Computed values

| compound | space group | system | functional | remark | principal component of A(¹⁷O) with the smallest absolute value [MHz] | ¹⁷O A-tensor eigenvalue of intermediate magnitude [MHz] | ¹⁷O A-tensor eigenvalue of largest magnitude [MHz] | core-polarisation term of the isotropic ¹⁷O HFCC [MHz] |
|---|---|---|---|---|---|---|---|---|
| tetragonal TiSrO₃ | I4/mcm, tetragonal | Ru_Ti center, charge -1, spin 1/2, about C4h symmetry, nucleus: O with 2 Ti at 1.93 to 1.99 Å and 2 Sr at 2.67 to 2.68 Å, 4.47 Å from the atom with the most spin, mean of 4 alike | HSE06 | some of the distortion may be the host's own | 0.07 | 0.09 | -1.61 | 0.34 |
| rutile GeO₂ | P4₂/mnm, tetragonal | nearest-neighbor N_O–Si_Ge pair, charge 0, spin 1/2, about C2v symmetry, nucleus: O with 3 Ge at 1.87 to 1.92 Å, 2.72 Å from the atom with the most spin, mean of 4 alike | HSE06 | - | -2.90 | -3.14 | -12.1 | 2.04 |
| alpha-Al₂O₃ | R3̄c, rhombohedral | nearest-neighbor Zn_Al–Va_Al pair, charge -2, spin 1, about C1 symmetry, nucleus: O with 2 Al at 1.85 to 1.90 Å and 1 Zn at 2.12 Å, 3.25 Å from the atom with the most spin | HSE06 | - | 34.8 | 36.0 | -144 | 50.5 |
| anatase (TiO₂) | - | Sc_Ti center, charge 0, spin 1/2, about C2v symmetry, nucleus: O with 3 Ti at 1.92 to 2.00 Å, 2.69 Å from the atom with the most spin, mean of 4 alike | HSE06 | a lower, rearranged state exists | -2.54 | -2.68 | -22.9 | 5.60 |